Compound	System	Method	Remark	Thermochemical threshold at 0 K [eV]
the gas-phase dissociative electron attachment e⁻ + MoO2(OMe) → MoO(OMe)⁻ + O	-	B2GP-PLYP-D3(BJ)//ωB97X-D3(BJ)	not checked against measurements	5.61
the gas-phase dissociative ionization e⁻ + AlMe2(tBu) → AlMe2 + tBu⁺ + 2 e⁻	-	B2GP-PLYP-D3(BJ)//ωB97X-D3(BJ)	not checked against measurements	9.62
dissociative ionization of gas-phase SiHBrI by electron impact to give SiHBr⁺ + I + 2e⁻	-	PBE0-D3(BJ)//ωB97X-D3(BJ)	not checked against measurements	11.00
the gas-phase dissociative electron attachment e⁻ + HfCl2(OtBu) → HfCl(OtBu) + Cl⁻	-	PBE0-D3(BJ)//ωB97X-D3(BJ)	not checked against measurements; the spin-orbit correction may lower a closed shell slightly too much	1.75
BClBr⁻ formation by electron attachment to gas-phase BCl2Br with loss of a neutral chlorine atom	-	PBE0-D3(BJ)//ωB97X-D3(BJ)	not checked against measurements	3.67
gas-phase dissociative electron attachment e⁻ + Ge(tBu)Cl3 → Ge(tBu)Cl2 + Cl⁻	-	r2SCAN-D4//ωB97X-D3(BJ)	not checked against measurements	0.34
gas-phase ion-pair formation e⁻ + Co(CO)(NO)(OH2) → Co(NO)(OH2)⁻ (as loosely held pieces) + CO⁺ + e⁻	-	CCSD(T)//ωB97X-D3(BJ)	not checked against measurements; some of this molecule's thresholds have a large triples correction	15.26
dissociation of an isolated C2HF molecule into C2H and F⁻ upon capture of a free electron	parent molecule: fluoroacetylene	CCSD(T)//ωB97X-D3(BJ)	not checked against measurements	2.18
the gas-phase dissociative electron attachment e⁻ + GaMe2(OEt) → GaMe2 + OEt⁻	-	PBE0-D3(BJ)//ωB97X-D3(BJ)	not checked against measurements	2.38
gas-phase DEA pathway of TaF5(OH2) with TaF5⁻ as the ionic fragment and H2O as the neutral fragment	-	PBE0-D3(BJ)//ωB97X-D3(BJ)	not checked against measurements	-0.27
the gas-phase dissociative electron attachment e⁻ + InMe2(CH2tBu) → InMe(CH2tBu)⁻ + CH3	-	PBE0-D3(BJ)//ωB97X-D3(BJ)	not checked against measurements	1.35
gas-phase dissociative ionization e⁻ + SeMe → Se + CH3⁺ + 2 e⁻	-	PBE0-D3(BJ)//ωB97X-D3(BJ)	not checked against measurements	12.73
the gas-phase dissociative electron attachment e⁻ + LuOCl → LuCl + O⁻	-	CCSD(T)//ωB97X-D3(BJ)	not checked against measurements	4.05
the gas-phase dissociative ionization e⁻ + SiMe(vinyl) → SiMe⁺ + C2H3 + 2 e⁻	-	B2GP-PLYP-D3(BJ)//ωB97X-D3(BJ)	not checked against measurements	10.58
the gas-phase dissociative electron attachment e⁻ + TiCl4(OH2) → TiCl4⁻ + H2O	-	ωB97M-V//ωB97X-D3(BJ)	not checked against measurements	-2.79
gas-phase ion-pair formation e⁻ + AlH3(thf) → AlH3⁻ + THF⁺ + e⁻	thf: tetrahydrofuran	B2GP-PLYP-D3(BJ)//ωB97X-D3(BJ)	not checked against measurements	10.12